According to r²SCAN-D4//ωB97X-D3(BJ), gaseous In(NEtMe)3 (name: tris(ethylmethylamido)indium) (remark: not checked against measurements) has a vertical ionization energy of 6.57 eV, an adiabatic ionization energy of 6.48 eV, an adiabatic electron affinity of 1.05 eV and an anion vertical detachment energy of 1.56 eV.
According to CCSD(T)//ωB97X-D3(BJ), gaseous Ru(CO)(PH3) (name: carbonyl(phosphine)ruthenium) (remark: not checked against measurements; a ground state's spin is unsure) has a vertical ionization energy of 6.95 eV, an adiabatic ionization energy of 6.57 eV, a vertical electron affinity of 1.11 eV and an adiabatic electron affinity of 1.21 eV.
At the r²SCAN-D4//ωB97X-D3(BJ) level, gaseous CF2Cl2 (name: dichlorodifluoromethane) (remark: this method's mean absolute error is over its lab check's limit) shows a vertical ionization energy of 11.67 eV.
According to ωB97M-V//ωB97X-D3(BJ), gaseous SOBr (name: bromooxosulfur) (remark: not checked against measurements) has a vertical ionization energy of 9.58 eV, an adiabatic ionization energy of 9.37 eV and a vertical electron affinity of 1.64 eV.
According to PBE0-D3(BJ)//ωB97X-D3(BJ), gaseous GaMeBr (name: bromo(methyl)gallium) (remark: not checked against measurements) has a vertical ionization energy of 7.97 eV, an adiabatic ionization energy of 6.88 eV, a vertical electron affinity of 1.36 eV, an adiabatic electron affinity of 1.87 eV and an anion vertical detachment energy of 2.25 eV.
At the r²SCAN-D4//ωB97X-D3(BJ) level, gaseous FeF(CO) (name: carbonylfluoroiron) (remark: not checked against measurements; not a one-electron transition, so may not be a spectrum's first strong band) shows a vertical ionization energy of 9.10 eV.
According to PBE0-D3(BJ)//ωB97X-D3(BJ), gaseous GaCl(OMe) (name: chloro(methoxo)gallium) (remark: not checked against measurements) has a vertical ionization energy of 8.82 eV, an adiabatic ionization energy of 7.82 eV, a vertical electron affinity of 1.91 eV, an adiabatic electron affinity of 2.59 eV and an anion vertical detachment energy of 3.17 eV.
According to B2GP-PLYP-D3(BJ)//ωB97X-D3(BJ), gaseous IrMeF3 (name: trifluoro(methyl)iridium) (remark: not checked against measurements; a ground state's spin is unsure; spin-contaminated) has a vertical ionization energy of 11.14 eV.